Computed values

- Al$_2$GaInO$_6$ (space group R3): HSE06@PBE calculated largest energy gap near the Fermi level 4.658 eV, calculated E$_{LUMO}$ − E$_{HOMO}$ 4.658 eV
- Nb (111) surface (space group Im$\bar{3}$m), 3.8 Å thick: PBEsol surface energy γ 2.7 J m-2; vs measured: Nb (Im-3m): mean surface energy = 2.1 J/m² (high temperature, printed temperature unit doubtful)
- Mo (space group Im-3m), (111) surface, 3.6 Å film: PET-MAD-S 1.6 (machine-learned potential) surface energy γ 3.2 J m-2; vs measured: Mo (Im-3m): mean surface energy = 1.96 J/m² (at melting point)
- ordered NbSe0.25S0.25Te1.5, 2D sheet: PBE D(E) averaged from about 0.4 eV below to about 0.4 eV above E$_F$ 0.717 states/eV per atom
- NiFe$_2$NO (110) surface (space group I4mm), 5.9 Å thick: LDA D(E) averaged from about 0.2 eV below to about 0.2 eV above E$_F$ 0.993 states/eV per atom, DOS spin polarization near E$_F$ -50.87 %, largest on-site spin moment 3.384 μ_B
- Y$_2$CaTe$_3$Se (space group Pm): PET-OMat-S (machine-learned potential) E$_{form}$ -1.6 eV/atom
- W$_3$S$_4$Se$_2$ (space group P3m1): PBE+D3(BJ) calculated largest energy gap near the Fermi level 0.707 eV, calculated E$_{LUMO}$ − E$_{HOMO}$ 0.707 eV
- Ti$_2$ZrHfO$_8$ (space group Pmm2), neutral interstitial zirconium, periodic cell with 24 atoms: HSE06 (remark: doubtful) net magnetic moment of the simulation cell (spin only) 0.500 μ_B, largest on-site spin moment 0.324 μ_B
- PdCo, (11$\bar{2}$0) thin film, thickness t ≈ 8 Å: PBEsol D(E) averaged from about 0.2 eV below to about 0.2 eV above E$_F$ 1.193 states/eV per atom, DOS spin polarization near E$_F$ -84.05 %, largest on-site spin moment 1.999 μ_B
- Bi$_3$Cu$_4$SbS$_8$ (space group Pm): PBEsol average distance from Bi to its 3 nearest neighbors 2.639 Å, average distance from Sb to its 3 nearest neighbors 2.570 Å
- β-MnO$_2$ (space group P4$_2$/mnm), neutral fluorine interstitial, periodic cell with 24 atoms: PBEsol D(E) averaged from about 0.4 eV below to about 0.4 eV above E$_F$ 0.318 states/eV per atom, net magnetic moment of the simulation cell (spin only) 0.010 μ_B, largest on-site spin moment 2.199 μ_B
- PbCdS2 (space group R-3m), (10-10) surface, 5.8 Å film: PBE+D3(BJ) (remark: doubtful: it includes the strain energy of another functional's geometry) surface energy γ 0.7 J m-2
- AlCoLiNaO$_4$ (space group Cm): PBE (remark: doubtful) electron effective mass 1.73 m_0
- (11-20) layered lithium cobalt dioxide surface (space group R-3m), 8.5 Å thick film: r2SCAN ionization potential (IP) 4.7 eV
- CoFeMg$_9$Ca (space group P$\bar{6}$m2): PBEsol (remark: doubtful: the cell and its end members may not have kept one structure) enthalpy of mixing ΔH$_{mix}$ from the P6/mmm end members CaMg$_9$Co$_2$ and CaMg$_9$Fe$_2$ 6.896 meV per atom
- WSSe (space group P$\bar{3}$m1), two-dimensional (2D) nanosheet, 1 ML: LDA electron effective mass 0.28 m_0
- B2NP (space group R3m), (11-20) surface, 7.2 Å film: PBEsol surface energy γ 0.7 J m-2
- VTiO$_4$ (space group Cmmm): LDA net magnetic moment μ 0.2 μB per atom
- 2H-SiC, neutral carbon vacancy, C-rich chemical potentials, 36 atoms per supercell, biaxial ε$_∥$ = +1.5% in (0001): r2SCAN (remark: doubtful: it includes the strain energy of another functional's geometry) formation enthalpy 5.4 eV
- GaInS$_2$ (space group R3m): LDA electron effective mass 0.14 m_0
- Al$_2$AgCo, (110) thin film, thickness ≈ 8 Å, indices referred to the ordered cell, Sn substituted for the outermost Al: PBEsol WF 4.2 eV
- SnSi$_3$O$_8$ (space group Immm), substitutional aluminum on the silicon site (6-fold site), 1 in every 12 substituted: r2SCAN substitution energy 0.7 eV
- MnFe (space group Pm-3m): LDA net magnetic moment μ 1.4 μB per atom
- InGa3P4 (space group R3m), Se substituting for P (site 2 of 4), 1 in 16: PET-OMat-S (machine-learned potential) substitution energy 0.0 eV
- Ga$_5$AsSb$_4$ (010) surface (space group Cm), 8.5 Å thick: PBEsol surface energy γ 0.6 J m-2
- Al$_3$InN$_4$ (space group P3m1): PBE unit cell dimension a 3.230 Å, unit-cell edge length c 10.55 Å
- AgBa$_2$Sb (110) surface (space group Fm$\bar{3}$m), 11.6 Å thick: PW91 ionization potential (IP) 2.8 eV
- Al$_3$Ga$_2$InAs$_4$P$_2$ (space group P1): HSEsol calculated energy band gap 1.7 eV
- BiSb$_3$Te$_6$, neutral antisite antimony on the tellurium sublattice (site 4 of 6) in a sheet, 20-atom supercell, referenced to the pure elements: SCAN (remark: doubtful: it includes the strain energy of another functional's geometry) formation enthalpy 1.0 eV
- ZrSi2 (space group Cmcm): PBE E$_{form}$ -0.7 eV/atom; vs measured: formation enthalpy = -162 kJ/mol
- AuSrSi$_3$ (space group I4mm), neutral antisite silicon on the gold sublattice, periodic cell with 25 atoms: r2SCAN average displacement of first-nearest-neighbor atoms away from the defect site 0.003 Å, max. displacement of host atoms 0.058 Å
- ZnMg$_2$O$_3$ (space group C2/m): MACE-MPA-0 (machine-learned potential) V/N 10 Å^3/atom